Relaxed structures from a DFT study of a Ga vacancy near the interface of pseudomorphic Al0.5Ga0.5N on GaN(0001)

They can include metastable forms and reference structures, such as a clean host or a free molecule. Learned potentials proposed many of the starting structures, and made any amorphous part.

A periodic cell (Al80Ga239N320, charge -2, net moment 1 μB), relaxed in HSE06:
639
Lattice="12.7344 11.0283 0 -12.7344 11.0283 0 0 0 25.6158" pbc="T T T"
N 1.438 4.698 0.614
N 5 4.726 0.64
N -9.54 12.68 0.614
N -0.003 1.835 0.726
N -4.787 4.587 0.685
N -1.62 4.587 0.737
N -6.362 7.335 0.686
N -3.181 7.351 0.731
N -0.018 7.394 0.69
N 3.175 7.371 0.726
N 6.361 7.362 0.688
N -11.165 10.086 0.738
N -7.933 10.071 0.69
N -4.767 10.102 0.73
N -1.6 10.122 0.685
N 1.59 10.123 0.73
N 4.769 10.114 0.686
N 7.956 10.111 0.73
N 11.131 10.104 0.686
N -6.357 12.851 0.726
N -3.188 12.865 0.686
N 0 12.872 0.73
N 3.18 12.87 0.685
N 6.366 12.867 0.731
N 9.543 12.859 0.685
N -4.773 15.618 0.688
N -1.592 15.622 0.73
N 1.587 15.623 0.685
N 4.773 15.624 0.73
N -3.191 18.379 0.732
N -0.013 18.369 0.686
N 3.184 18.379 0.731
Ga -3.189 3.67 1.339
Ga 0.064 3.695 1.337
Ga -4.773 6.422 1.337
Ga -1.57 6.425 1.341
Ga 1.578 6.39 1.33
Ga -9.547 9.212 1.341
Ga -6.368 9.176 1.34
Ga -0.012 9.196 1.341
Ga 6.358 9.194 1.34
Ga -1.602 11.949 1.339
Ga 4.768 11.946 1.338
Ga -11.095 11.991 1.338
Ga -8.004 11.957 1.33
Ga 11.152 11.951 1.335
Ga -3.189 14.698 1.34
Ga 3.176 14.705 1.338
Ga -4.793 17.454 1.34
Ga 1.584 17.465 1.336
Ga 4.78 17.468 1.349
Ga -0.009 20.214 1.339
Ga 4.747 6.477 1.382
Ga -3.174 9.188 1.35
Ga 3.177 9.195 1.353
Ga 9.553 9.194 1.351
Ga -4.776 11.939 1.352
Ga 1.594 11.955 1.352
Ga 7.966 11.952 1.351
Ga -6.346 14.66 1.382
Ga 0.003 14.711 1.351
Ga 6.369 14.708 1.351
Ga -1.594 17.463 1.352
N -3.191 3.673 3.304
N -0.002 3.677 3.309
N -4.776 6.428 3.301
N -1.59 6.435 3.307
N 1.585 6.448 3.304
N 4.779 6.448 3.32
N -9.549 9.189 3.306
N -6.363 9.181 3.305
N -3.18 9.191 3.309
N -0.005 9.2 3.306
N 3.184 9.197 3.311
N 6.365 9.195 3.302
N 9.55 9.191 3.309
N -11.143 11.944 3.309
N -7.951 11.934 3.304
N -4.771 11.946 3.311
N 4.772 11.949 3.301
N 7.959 11.95 3.309
N 11.139 11.945 3.301
N -1.595 11.951 3.302
N 1.592 11.953 3.309
N -6.354 14.702 3.32
N -3.183 14.704 3.303
N 0.002 14.707 3.309
N 3.18 14.705 3.3
N 6.365 14.705 3.309
N -4.779 17.461 3.303
N -1.593 17.461 3.309
N 1.588 17.46 3.3
N 4.776 17.461 3.308
N -0.007 20.212 3.304
N 3.2 3.686 3.49
Ga 0.013 1.846 3.92
Ga -4.772 4.593 3.936
Ga -1.58 4.59 3.922
Ga 1.629 4.58 3.893
Ga 4.75 4.581 3.927
Ga -3.179 7.348 3.928
Ga 0.005 7.35 3.93
Ga 3.171 7.345 3.937
Ga -6.364 7.35 3.936
Ga 6.364 7.354 3.941
Ga -11.142 10.122 3.921
Ga -7.959 10.115 3.929
Ga -4.777 10.107 3.933
Ga -1.592 10.111 3.938
Ga 1.588 10.109 3.934
Ga 4.773 10.109 3.937
Ga 7.958 10.111 3.934
Ga 11.145 10.114 3.934
Ga -9.546 12.907 3.893
Ga -6.381 12.86 3.936
Ga -3.188 12.867 3.938
Ga -0.003 12.867 3.934
Ga 3.183 12.868 3.937
Ga 6.366 12.866 3.933
Ga 9.557 12.867 3.934
Ga -4.778 15.623 3.941
Ga -1.595 15.623 3.935
Ga 1.592 15.627 3.936
Ga 4.774 15.625 3.933
Ga -3.188 18.381 3.933
Ga -0.001 18.384 3.936
Ga 3.182 18.387 3.928
N -0.003 1.837 5.896
N -4.779 4.594 5.898
N -1.6 4.596 5.894
N 1.569 4.612 5.912
N 4.807 4.615 5.926
N -6.367 7.348 5.898
N -3.186 7.353 5.895
N -0.005 7.361 5.898
N 3.184 7.357 5.903
N 6.372 7.362 5.902
N -11.147 10.101 5.893
N -7.955 10.101 5.898
N -4.775 10.108 5.897
N -1.594 10.114 5.899
N 1.591 10.114 5.898
N 4.775 10.113 5.899
N 7.959 10.112 5.897
N 11.14 10.108 5.897
N -9.549 12.839 5.912
N -6.364 12.865 5.903
N -3.183 12.868 5.9
N -0.001 12.868 5.897
N 3.183 12.868 5.898
N 6.365 12.867 5.896
N 9.549 12.866 5.898
N -4.766 15.626 5.902
N -1.59 15.623 5.897
N 1.592 15.623 5.897
N 4.773 15.623 5.896
N -3.184 18.381 5.896
N -0.002 18.377 5.898
N 3.182 18.377 5.894
Ga -3.181 3.677 6.521
Ga 0.002 3.68 6.516
Ga 3.183 3.676 6.451
Ga -4.774 6.432 6.524
Ga -1.591 6.431 6.519
Ga 1.587 6.43 6.521
Ga 4.777 6.435 6.531
Ga -9.552 9.193 6.519
Ga -6.368 9.189 6.523
Ga -3.185 9.189 6.524
Ga -0.002 9.191 6.524
Ga 3.182 9.189 6.526
Ga 6.368 9.194 6.527
Ga 9.551 9.192 6.524
Ga -11.138 11.948 6.516
Ga -7.965 11.946 6.521
Ga -4.779 11.947 6.525
Ga -1.594 11.949 6.527
Ga 1.59 11.948 6.527
Ga 4.775 11.948 6.526
Ga 7.96 11.949 6.525
Ga 11.148 11.951 6.52
Ga -6.366 14.707 6.531
Ga -3.183 14.705 6.528
Ga 0 14.705 6.527
Ga 3.183 14.706 6.526
Ga 6.366 14.705 6.525
Ga -4.777 17.463 6.527
Ga -1.594 17.462 6.526
Ga 1.592 17.463 6.524
Ga 4.774 17.462 6.524
Ga 0.001 20.22 6.521
N -3.186 3.676 8.486
N -0.007 3.674 8.49
N 3.184 3.677 8.462
N -4.776 6.433 8.486
N -1.594 6.434 8.487
N 1.59 6.441 8.491
N 4.776 6.442 8.498
N -9.552 9.188 8.487
N -6.366 9.188 8.487
N -3.184 9.19 8.489
N -0.001 9.194 8.487
N 3.182 9.195 8.491
N 6.367 9.194 8.489
N 9.549 9.19 8.489
N -11.148 11.943 8.49
N -7.954 11.943 8.491
N -4.773 11.945 8.491
N -1.591 11.949 8.488
N 1.591 11.95 8.49
N 4.774 11.95 8.488
N 7.957 11.948 8.489
N 11.139 11.946 8.485
N -6.361 14.702 8.498
N -3.182 14.705 8.489
N 0 14.705 8.49
N 3.183 14.705 8.487
N 6.365 14.705 8.489
N -4.775 17.463 8.489
N -1.593 17.461 8.49
N 1.591 17.461 8.486
N 4.774 17.46 8.488
N -0.002 20.216 8.485
Ga -0.002 1.838 9.112
Ga -4.774 4.595 9.114
Ga -1.592 4.594 9.114
Ga 1.598 4.592 9.093
Ga 4.767 4.591 9.099
Ga -6.366 7.353 9.114
Ga -3.184 7.351 9.116
Ga 0.001 7.353 9.113
Ga 3.18 7.353 9.117
Ga 6.367 7.354 9.117
Ga -11.145 10.11 9.114
Ga -7.959 10.11 9.112
Ga -4.777 10.108 9.117
Ga -1.592 10.11 9.115
Ga 1.589 10.11 9.118
Ga 4.775 10.111 9.116
Ga 7.957 10.11 9.118
Ga 11.143 10.111 9.113
Ga -9.551 12.874 9.093
Ga -6.369 12.864 9.117
Ga -3.184 12.867 9.116
Ga -0.002 12.867 9.12
Ga 3.184 12.868 9.117
Ga 6.365 12.867 9.118
Ga 9.552 12.868 9.113
Ga -4.775 15.624 9.118
Ga -1.594 15.623 9.12
Ga 1.592 15.625 9.117
Ga 4.773 15.624 9.118
Ga -3.186 18.381 9.118
Ga 0 18.382 9.114
Ga 3.182 18.381 9.116
N -0.005 1.836 11.079
N -4.775 4.596 11.075
N -1.597 4.595 11.079
N 1.593 4.597 11.065
N 4.772 4.594 11.073
N -6.367 7.352 11.075
N -3.188 7.351 11.08
N -0.001 7.355 11.075
N 3.18 7.354 11.082
N 6.37 7.356 11.078
N -11.146 10.105 11.079
N -7.958 10.108 11.074
N -4.779 10.107 11.081
N -1.591 10.112 11.076
N 1.588 10.11 11.082
N 4.777 10.112 11.077
N 7.956 10.109 11.082
N 11.143 10.11 11.074
N -9.55 12.868 11.065
N -6.369 12.864 11.082
N -3.182 12.868 11.077
N -0.003 12.866 11.082
N 3.184 12.868 11.077
N 6.363 12.865 11.082
N 9.551 12.868 11.074
N -4.772 15.626 11.078
N -1.594 15.622 11.082
N 1.593 15.624 11.076
N 4.771 15.622 11.082
N -3.186 18.38 11.082
N 0.001 18.381 11.075
N 3.18 18.377 11.08
Ga -3.187 3.675 11.713
Ga 0.003 3.678 11.695
Ga 3.18 3.675 11.703
Ga -4.779 6.432 11.714
Ga -1.591 6.434 11.702
Ga 1.588 6.43 11.707
Ga 4.776 6.432 11.698
Ga -9.55 9.191 11.702
Ga -6.371 9.189 11.714
Ga -3.183 9.191 11.704
Ga -0.004 9.189 11.714
Ga 3.184 9.192 11.705
Ga 6.364 9.19 11.716
Ga 9.552 9.192 11.704
Ga -11.14 11.95 11.695
Ga -7.965 11.947 11.707
Ga -4.775 11.948 11.704
Ga -1.596 11.946 11.716
Ga 1.592 11.949 11.706
Ga 4.772 11.947 11.717
Ga 7.96 11.949 11.704
Ga 11.14 11.946 11.712
Ga -6.369 14.706 11.698
Ga -3.187 14.703 11.716
Ga 0.001 14.706 11.707
Ga 3.18 14.704 11.717
Ga 6.368 14.706 11.705
Ga -4.778 17.461 11.716
Ga -1.591 17.463 11.705
Ga 1.588 17.461 11.716
Ga 4.776 17.463 11.704
Ga -0.003 20.218 11.713
N -3.216 3.659 13.682
N 0.029 3.694 13.653
N 3.152 3.659 13.676
N -4.807 6.416 13.683
N 1.56 6.416 13.679
N -1.563 6.452 13.658
N 4.805 6.452 13.656
N -9.521 9.207 13.658
N -6.398 9.172 13.683
N -3.154 9.208 13.659
N -0.031 9.174 13.683
N 3.213 9.21 13.661
N 6.336 9.174 13.685
N 9.58 9.208 13.66
N -7.99 11.929 13.679
N -1.622 11.93 13.685
N 4.744 11.931 13.686
N 11.11 11.929 13.682
N -11.113 11.964 13.653
N -4.745 11.965 13.66
N 1.621 11.966 13.662
N 7.988 11.965 13.66
N -6.337 14.723 13.656
N -3.214 14.687 13.685
N 0.03 14.723 13.662
N 3.152 14.688 13.686
N 6.396 14.722 13.661
N -4.806 17.445 13.685
N 1.56 17.444 13.685
N -1.562 17.479 13.661
N 4.805 17.479 13.66
N -0.032 20.2 13.682
Ga 0.002 1.84 14.27
Al -4.777 4.595 14.264
Ga -1.59 4.596 14.273
Al 1.59 4.594 14.256
Ga 4.776 4.596 14.271
Al -6.369 7.352 14.264
Ga -3.182 7.354 14.277
Al -0.002 7.351 14.26
Ga 3.185 7.353 14.273
Al 6.364 7.352 14.262
Ga -11.141 10.112 14.273
Al -7.961 10.109 14.26
Ga -4.774 10.11 14.277
Al -1.594 10.109 14.264
Ga 1.593 10.111 14.278
Al 4.773 10.109 14.265
Ga 7.96 10.111 14.278
Al 11.14 10.109 14.263
Al -9.553 12.866 14.256
Ga -6.367 12.868 14.273
Al -3.186 12.866 14.265
Ga 0.001 12.868 14.28
Al 3.181 12.866 14.267
Ga 6.369 12.868 14.279
Al 9.549 12.866 14.263
Al -4.778 15.623 14.262
Ga -1.591 15.625 14.28
Al 1.589 15.623 14.267
Ga 4.777 15.625 14.28
Ga -3.182 18.382 14.278
Al -0.002 18.38 14.265
Ga 3.185 18.382 14.278
N 0.027 1.854 16.228
N -4.81 4.577 16.16
N -1.565 4.612 16.23
N 1.558 4.577 16.151
N 4.803 4.612 16.228
N -6.401 7.333 16.16
N -0.034 7.335 16.155
N 6.334 7.335 16.158
N -3.157 7.369 16.234
N 3.211 7.37 16.23
N -11.115 10.125 16.23
N -7.992 10.089 16.156
N -4.747 10.125 16.234
N -1.626 10.091 16.16
N 1.619 10.127 16.235
N 4.742 10.092 16.16
N 7.987 10.127 16.236
N 11.108 10.09 16.158
N -9.584 12.847 16.151
N -3.216 12.848 16.16
N 3.15 12.849 16.163
N 9.516 12.848 16.158
N -6.339 12.883 16.23
N 0.028 12.884 16.238
N 6.395 12.884 16.237
N -4.808 15.605 16.158
N -1.564 15.641 16.237
N 1.558 15.605 16.163
N 4.803 15.64 16.237
N -3.155 18.398 16.236
N -0.034 18.361 16.161
N 3.211 18.396 16.235
Ga -3.193 3.671 16.804
Al 0.004 3.679 16.793
Ga 3.173 3.671 16.797
Ga -4.785 6.428 16.806
Al -1.588 6.436 16.797
Ga 1.581 6.427 16.799
Al 4.779 6.436 16.796
Al -9.547 9.194 16.797
Ga -6.378 9.185 16.804
Al -3.18 9.193 16.801
Ga -0.011 9.185 16.804
Al 3.188 9.194 16.799
Ga 6.357 9.185 16.805
Al 9.555 9.194 16.802
Ga -7.97 11.942 16.799
Ga -1.603 11.942 16.807
Ga 4.765 11.942 16.807
Ga 11.132 11.942 16.802
Al -11.138 11.95 16.793
Al -4.771 11.95 16.798
Al 1.596 11.951 16.803
Al 7.964 11.951 16.802
Al -6.364 14.708 16.796
Ga -3.195 14.699 16.805
Al 0.004 14.708 16.803
Ga 3.173 14.7 16.808
Al 6.372 14.708 16.803
Ga -4.786 17.456 16.804
Al -1.588 17.465 16.803
Ga 1.582 17.457 16.808
Al 4.78 17.465 16.802
Ga -0.01 20.214 16.804
N 0.032 3.696 18.682
N -1.56 6.453 18.688
N 4.809 6.453 18.687
N -9.518 9.209 18.688
N -3.15 9.21 18.693
N 3.217 9.213 18.69
N 9.583 9.21 18.694
N -11.11 11.965 18.682
N -4.74 11.966 18.689
N 1.625 11.968 18.695
N 7.991 11.967 18.694
N -6.334 14.725 18.687
N 0.033 14.725 18.696
N 6.4 14.725 18.695
N -1.559 17.482 18.696
N 4.808 17.482 18.695
N -3.217 3.657 18.76
N 3.151 3.658 18.75
N -4.808 6.415 18.763
N 1.558 6.416 18.753
N -6.399 9.171 18.76
N -0.033 9.173 18.76
N 6.334 9.173 18.762
N -7.991 11.928 18.753
N -1.624 11.929 18.764
N 4.743 11.93 18.765
N 11.108 11.928 18.757
N -3.216 14.686 18.762
N 3.151 14.687 18.766
N -4.808 17.444 18.761
N 1.559 17.444 18.765
N -0.034 20.2 18.76
Ga 0.007 1.843 19.328
Al -4.78 4.592 19.337
Ga -1.583 4.6 19.333
Al 1.584 4.591 19.326
Ga 4.78 4.599 19.332
Al -6.373 7.35 19.337
Al -0.007 7.348 19.331
Al 6.359 7.348 19.332
Ga -3.174 7.356 19.338
Ga 3.19 7.357 19.329
Ga -11.135 10.115 19.333
Al -7.966 10.106 19.331
Ga -4.768 10.114 19.337
Al -1.599 10.105 19.336
Ga 1.599 10.113 19.337
Al 4.768 10.106 19.335
Ga 7.966 10.114 19.338
Al 11.136 10.107 19.335
Al -9.558 12.863 19.326
Ga -6.36 12.871 19.33
Al -3.192 12.862 19.335
Ga 0.007 12.871 19.338
Al 3.176 12.864 19.337
Ga 6.375 12.872 19.338
Al 9.545 12.863 19.335
Al -4.784 15.62 19.332
Ga -1.586 15.629 19.338
Al 1.584 15.622 19.338
Ga 4.783 15.63 19.339
Ga -3.178 18.386 19.338
Al -0.008 18.379 19.337
Ga 3.191 18.389 19.339
N -4.811 4.575 21.226
N 1.553 4.575 21.207
N -6.402 7.331 21.226
N -0.039 7.333 21.216
N 6.332 7.333 21.221
N -7.995 10.086 21.216
N -1.628 10.089 21.225
N 4.739 10.091 21.225
N 11.106 10.088 21.224
N -9.588 12.843 21.207
N -3.219 12.846 21.225
N 3.147 12.847 21.227
N 9.514 12.846 21.224
N -4.811 15.604 21.221
N 1.555 15.605 21.228
N -0.037 18.361 21.227
N 0.026 1.853 21.276
N -1.564 4.614 21.285
N 4.804 4.612 21.284
N -3.153 7.369 21.295
N 3.215 7.374 21.28
N -11.113 10.124 21.285
N -4.745 10.126 21.293
N 1.621 10.128 21.294
N 7.987 10.127 21.296
N -6.333 12.883 21.28
N 0.029 12.885 21.296
N 6.396 12.885 21.296
N -1.564 15.641 21.297
N 4.805 15.642 21.297
N -3.157 18.398 21.296
N 3.213 18.399 21.296
Ga -3.189 3.671 21.873
Al 0.005 3.677 21.862
Ga 3.163 3.664 21.867
Ga -4.784 6.427 21.87
Al -1.583 6.433 21.873
Ga 1.582 6.425 21.862
Al 4.775 6.436 21.86
Al -9.547 9.2 21.873
Ga -6.382 9.187 21.871
Al -3.179 9.192 21.871
Ga -0.011 9.179 21.87
Al 3.187 9.191 21.869
Ga 6.355 9.183 21.869
Al 9.556 9.194 21.87
Ga -7.971 11.943 21.863
Ga -1.605 11.94 21.869
Al 1.595 11.95 21.87
Ga 4.764 11.941 21.869
Ga 11.136 11.944 21.871
Al -11.14 11.952 21.862
Al -4.774 11.95 21.869
Al 7.966 11.952 21.87
Al -6.365 14.704 21.86
Ga -3.199 14.698 21.869
Al 0.003 14.709 21.87
Ga 3.172 14.7 21.869
Al 6.374 14.709 21.87
Ga -4.791 17.454 21.87
Al -1.589 17.466 21.871
Ga 1.58 17.46 21.871
Al 4.78 17.468 21.871
Ga -0.009 20.217 21.873
N 0.027 3.685 23.735
N 4.804 6.456 23.746
N -11.121 11.966 23.735
N -6.334 14.719 23.746
N -3.218 3.655 23.823
N 3.141 3.651 23.804
N -4.808 6.412 23.825
N -1.552 6.45 23.762
N 1.563 6.428 23.794
N -9.517 9.216 23.763
N -6.4 9.168 23.823
N -3.147 9.208 23.762
N -0.035 9.173 23.822
N 3.217 9.215 23.76
N 6.329 9.17 23.825
N 9.582 9.208 23.763
N -7.978 11.924 23.794
N -1.627 11.93 23.824
N 4.74 11.93 23.825
N 11.104 11.924 23.821
N -4.738 11.965 23.76
N 1.625 11.971 23.762
N 7.991 11.967 23.762
N -3.222 14.685 23.824
N 0.033 14.727 23.763
N 3.148 14.687 23.825
N 6.4 14.725 23.763
N -4.817 17.439 23.826
N 1.556 17.444 23.826
N -1.561 17.482 23.763
N 4.809 17.483 23.764
N -0.037 20.199 23.824
Ga 0.015 1.846 24.399
Al -4.774 4.591 24.404
Ga -1.566 4.589 24.413
Al 1.58 4.594 24.442
Ga 4.745 4.578 24.351
Ga -3.169 7.349 24.398
Al 0.006 7.341 24.416
Ga 3.179 7.348 24.393
Al 6.35 7.344 24.404
Al -6.369 7.351 24.405
Ga -11.136 10.135 24.413
Al -7.965 10.12 24.416
Ga -4.772 10.11 24.395
Al -1.595 10.106 24.404
Ga 1.594 10.11 24.394
Al 4.767 10.106 24.404
Ga 7.961 10.111 24.395
Al 11.139 10.109 24.405
Al -9.558 12.856 24.442
Ga -6.373 12.865 24.393
Al -3.193 12.863 24.404
Ga 0.003 12.87 24.395
Al 3.178 12.866 24.403
Ga 6.373 12.87 24.395
Al 9.55 12.864 24.404
Al -4.794 15.615 24.405
Ga -1.592 15.627 24.395
Al 1.586 15.625 24.403
Ga 4.781 15.63 24.395
Ga -3.186 18.382 24.397
Al -0.007 18.384 24.405
Ga 3.188 18.395 24.398
